When Sn₃Zr₅O(101̄1) (P6₃/mcm) is calculated with r2SCAN+rVV10, the surface energy σ is 1.76 J m-2.
We ran DFT-r2SCAN on Ag₃Mg₉Sr(0 1 0) (C2/m) and found that its surface energy σ is 0.81 J m-2.
We ran r2SCAN+U+rVV10 on SnTi₂O₆(101̄2) (P3̄1m) and found that its surface energy σ is 1.29 J m-2.
When CsCl-type PdSc(2 2 1) is calculated with DFT-r2SCAN, the surface energy σ is 1.45 J m-2.
When β-ditantalum nitride(213̄1) is calculated with r2SCAN+rVV10, the surface energy σ is 3.17 J m-2.
When Hg₃La₂O₆(011̄2) (R3̄c) is calculated with DFT-r2SCAN, the surface energy σ is 0.38 J m-2.
When Co₁₂Ce₂P₇(123̄1) (P6̄) is calculated with DFT-r2SCAN, the surface energy σ is 1.66 J m-2.
When InCaI₃(0 2 1) (Cmcm) is calculated with r2SCAN+rVV10, the surface energy σ is 0.23 J m-2.
When ScAg₁₆B₁₅Se₃₂(1 0 1) (I4̄) is calculated with DFT-r2SCAN, the surface energy σ is 0.26 J m-2.
We ran DFT-r2SCAN on the (110) surface of Mg2ZnS3 (Cmc21) and found that its surface energy σ is 0.56 J m-2.
We ran DFT-PBEsol on Cu₄BaAs₂(0001) (R3̄m) and found that its surface energy σ is 0.88 J m-2.
When Sc₂SbS(1 0 2) (Pnma) is calculated with DFT-r2SCAN, the surface energy σ is 0.95 J m-2.
When Sn₃AuSe₂(0 0 1) (I4/mmm) is calculated with DFT-r2SCAN, the surface energy σ is 0.20 J m-2.
We ran r2SCAN+rVV10 on the (10-14) surface of Ce2FeRu3 (R-3m) and found that its surface energy σ is 1.98 J m-2.
When HgAg₁₇Pt₉(112̄0) (R3m) is calculated with DFT-r2SCAN, the surface energy σ is 1.28 J m-2.
When the (011) surface of VWAsP (Pmn21) is calculated with r2SCAN+rVV10, the surface energy σ is 1.75 J m-2.
We ran DFT-r2SCAN on the (10-12) surface of Hf3Pd3Al2 (P63/mcm) and found that its surface energy σ is 1.88 J m-2.
We ran r2SCAN+rVV10 on Bi₅MgLa₃(303̄4) (P6₃/mcm) and found that its surface energy σ is 0.75 J m-2.
We ran DFT-r2SCAN on the (100) surface of Sc2Ti3Ge4 (Pnma) and found that its surface energy σ is 1.67 J m-2.
When Pd₄Y₃(112̄0) (R3̄) is calculated with DFT-r2SCAN, the surface energy σ is 1.29 J m-2.
When the (001) surface of Ba3AlSb3 (Cmce) is calculated with DFT-r2SCAN, the surface energy σ is 0.31 J m-2.
We ran DFT-r2SCAN on OsLuTm(0 1 0) (Pnma) and found that its surface energy σ is 1.37 J m-2.
When the (100) surface of WAl31 (Pm-3m) is calculated with DFT-r2SCAN, the surface energy σ is 1.09 J m-2.
We ran r2SCAN+U on β-manganese pyrovanadate(0 2 1) and found that its surface energy σ is 0.71 J m-2.